Compound & Symmetry & Theory & Remark & Formation energy from the elements [eV/atom] \\
\hline
NbAs & I41md & PET-OMAD-S (machine-learned potential) & - & -0.74 \\
Sr$_{2}$ScBiO$_{6}$ & P4/mmm & SevenNet-0 (machine-learned potential) & - & -2.38 \\
SbB2As3 & P-6m2 & optB88-vdW & - & 0.40 \\
InGaS2 & R3m & r²SCAN+D3(BJ) & doubtful: it includes the strain energy of another functional's geometry & -0.75 \\
Mn3PdNi4 & Cmmm & PBE & - & -0.07 \\
ordered Ta$_{0.5}$Nb$_{0.5}$P & Imm2 & PW91 & - & -0.99 \\
ordered TaW$_{0.5}$Mo$_{0.5}$Se$_{4}$ & Pmm2 & AM05 & doubtful: it includes the strain energy of another functional's geometry & -0.71 \\
Ni$_{2}$CuAl$_{3}$ & P4mm & PBEsol & - & -0.42 \\
HfAlC2 & P4/mmm & PET-OMAD-S (machine-learned potential) & - & -0.11 \\
ordered Ge$_{0.5}$Sn$_{0.25}$Si$_{0.25}$O$_{2}$ & Pmmm & r²SCAN+rVV10 & doubtful: it includes the strain energy of another functional's geometry & -2.08 \\
TiNbSe$_{2}$Te$_{2}$ & Pm & PBE & - & -0.77 \\
PbGeCSi & R3m & r2SCAN & doubtful: it includes the strain energy of another functional's geometry & 0.30 \\
Ti$_{2}$NF$_{2}$Cl & Pmmm & PBEsol & - & -2.37 \\
Sr2ScNbO6 & P4/mmm & r2SCAN & - & -3.39 \\
SiSb & Fm$\bar{3}$m & PET-OMat-S (machine-learned potential) & - & 0.30 \\
Nb$_{3}$VO$_{8}$ & C222 & WC & - & -2.69 \\